| compound | system | functional | remark | transition-state energy relative to the initial state, excluding zero-point energy [eV] |
|---|---|---|---|---|
| inward diffusion of P at the Si-terminated NbSi2(10-12) surface | 1.0 P atoms/nm², from its most stable site up to 2.15 Å deep to that 2.15 to 4.3 Å deep | BEEF-vdW on rescaled rev-vdW-DF2 geometries | not checked against measurements; a host atom moved far off its site; metastable, as a structure with a displaced host atom lies over 1 eV lower; the saddle leads to a state with a displaced host atom; not the effective barrier, as the route passes a lower minimum that would trap the atom | 0.23 |
| outward diffusion of H at the Ir(111) surface | the most weakly bound atom of an adsorbed layer of 10.3 H atoms/nm² (6 per cell), with the others left on the surface, from its most stable site 2.15 to 4.3 Å deep to that up to 2.15 Å deep | BEEF-vdW on rescaled rev-vdW-DF2 geometries | not checked against measurements; not the effective barrier, as the route passes a lower minimum that would trap the atom | 0.27 |
| P out-diffusion at the Si-terminated tetragonal WSi2(112) surface | absorbed P (up to 2.15 Å deep) to adsorbed, each in its lowest-energy site, 1.2 atoms/nm² | BEEF-vdW on rescaled rev-vdW-DF2 geometries | not checked against measurements; a host atom moved far off its site; metastable, as a structure with a displaced host atom lies over 1 eV lower; the saddle leads to a state with a displaced host atom; not the effective barrier, as the route passes a lower minimum that would trap the atom | 0.15 |
| inward diffusion of F at the Al-terminated γ-TiAl(110) surface | indices of the four-atom cell, the most weakly bound atom of an adsorbed layer of 10.2 F atoms/nm² (7 per cell), with the others left on the surface, from its most stable site up to 2.15 Å deep to that 2.15 to 5 Å deep | rev-vdW-DF2 | not checked against measurements; metastable, as a structure with another adatom moved lies lower; a whole plane shifted sideways, so it may depend on the slab's size; not the effective barrier, as the route passes a lower minimum that would trap the atom | 0.51 |
| O in-diffusion at the Si/Ti-terminated C54-TiSi2(131) surface | axes a < b < c, 1.4 O atoms/nm², from its most stable site up to 2.15 Å deep to that 2.15 to 4.3 Å deep | r2SCAN+rVV10 on rescaled rev-vdW-DF2 geometries | not checked against measurements; run without spin, though it may be magnetic; a lower route may have been missed; not the effective barrier, as the route passes a lower minimum that would trap the atom | 1.07 |
| outward diffusion of O at the TiN(100) surface | 5.6 O/nm² adlayer (4/cell), weakest-bound atom, 2.15–4.3 Å deep → subsurface ≤ 2.15 Å deep, most stable site of each range, rest on the surface | BEEF-vdW on rescaled rev-vdW-DF2 geometries | not checked against measurements; metastable, as a structure with a displaced host atom lies over 1 eV lower; the saddle leads to a state with a displaced host atom; not the effective barrier, as the route passes a lower minimum that would trap the atom | 1.20 |